Q: What does r²SCAN give for TiNiSi4 (R-3m)?
A: The a-axis lattice constant is 3.657 Å, the lattice parameter c is 22.70 Å, the theoretical density is 4.147 g/cm3, the avg. NN distance r_NN is 2.354 Å, the smallest first-neighbour distance of silicon is 2.273 Å and the longest Si–X distance (X = first-shell neighbor) is 2.965 Å.

Task: estimate the MS-PBEl result for Cs2AgIrCl6 (P-3m1).
Answer: volume per atom 33.5 Å³ per atom

Q: What does PBEsol give for Zn2SeTe (R-3m)?
A: The near-Fermi-level density of states (DOS, window half-width ≈ 0.2 eV) is 0.325 states/eV per atom.

Q: What does GAM give for Be2STe (I-42d)?
A: The compression modulus is 66 GPa.

Q: What does PET-OMAD-S+D3(BJ) (machine-learned potential) give for SbNSe (P21/c) (remark: doubtful: the cell isn't fully relaxed)?
A: The maximum zone-centre vibrational frequency of the computational cell is 2344 cm⁻¹.

Task: estimate the PBEsol+DMFT result for CaInVF6 (P312) (ε_[0001] = -0.75%, uniaxial).
Answer: calculated bandgap energy 1.95 eV

Q: What does r2SCAN0 give for BaO2 (barium peroxide) (Cmcm)?
A: The calculated bandgap energy is 5.04 eV.

Q: What does HSE06+D3 give for CClN (Pmmn) (P = 1.5 GPa)?
A: The lowest optical phonon frequency at Γ (imaginary shown as negative) is 74.66 cm⁻¹.